Calculated properties

With DFT-r2SCAN, we obtain for FeNiBe4 (P4/mmm) (no spin) a formation energy of -0.11 eV per atom.
With DFT-r2SCAN, we obtain for Rb₅TlO₄ (#11) a formation energy of -1.19 eV per atom.
With r²SCAN+rVV10, we obtain for KC₉ (#166) a formation energy of -0.03 eV per atom.
Calculations on Sr₂MnO₃(OH) (#4) with r²SCAN+rVV10 yield a formation energy of -2.52 eV per atom.
Calculations on Hf₅Zr₄C (#164) with DFT-r2SCAN yield a formation energy of -0.16 eV per atom.
Calculations on lithium orthoniobate (#31) with DFT-PBE yield a formation energy of -2.44 eV per atom.
Calculations on BeGaAsTe (#29) with DFT-r2SCAN yield a formation energy of -0.44 eV per atom.
With DFT-r2SCAN, we obtain for KSr₄B₃N₆ (#229) a formation energy of -1.16 eV per atom.
With DFT-r2SCAN, we obtain for LaNi₃Cu₂Ge₃ (#63) a formation energy of -0.41 eV per atom.
Calculations on ZnMn₄O₅ (#82) with r²SCAN+U yield a formation energy of -1.90 eV per atom.
With DFT-PBE, we obtain for LiNi₂P₂ (#139) a formation energy of -0.62 eV per atom.
With DFT-PBE, we obtain for SmRh₅ (#191) a formation energy of -0.29 eV per atom.